First-principles data

PET-OMat-S (machine-learned potential) gives the Al_i[0] defect in Zr3AlS (zirconium aluminum sulfide) in Cmcm (pure-element reservoirs, 30-atom supercell) a formation enthalpy of 2.66 eV.
r2SCAN predicts that the (111) surface plane of Mg2Sc6N (magnesium scandium nitride) in Fm-3m (5.2 Å thick film) has a density of electronic states g(E) within roughly 0.2 eV on either side of the Fermi level of 1.520 states/eV per atom.
r2SCAN gives the Rh_Ga defect in wurtzite gallium monophosphide (1/18 substitution) a substitution energy of 1.77 eV.
EAM (force field) gives the Mo-W-Al compound Mo2W3Al in Cm a bulk modulus of 242 GPa.